Computed values

| Crystal | Symmetry | Case | Method | Remark | Result |
|---|---|---|---|---|---|
| added Ag atom in a-SiCN:H (H content 39 at.%) | - | charge state -1, ground-state site in each structural model, averaged over models | r2SCAN | this method missed its lab check; the glass is a bond-switching model | first-neighbour distance of the Ag atom 1.75 Å |
| cadmium telluride | F-43m, no. 216 | interstitial Ag at the full screw dislocation core, Burgers vector 1/2⟨110⟩, line along ⟨110⟩, core structure: shuffle set, in the middle of a six-membered ring, one defect per 18.5 Å of line | r2SCAN | - | nearest-neighbour distance of Ag in the bulk, charge state +1 2.89 Å; Löwdin charge of Ag in the bulk, charge state +1 0.49 e |
| silicon | Fd-3m, no. 227 | silver interstitial at the 90° Shockley partial, Burgers vector 1/6⟨112⟩, line along ⟨110⟩, glide plane (111), core structure: glide set, with the double-period reconstruction, one defect per 15.4 Å of line | r2SCAN | - | nearest-neighbor distance of Ag at the dislocation core, charge state +1 2.50 Å; Loewdin partial charge of the silver atom at the dislocation core, for overall defect charge +1 0.78 e; distance from the dislocation core center to the most stable site, q = +1 1.5 Å; ΔV/V (Voronoi) of its most favorable site in the clean core (q = +1) 1.7 % |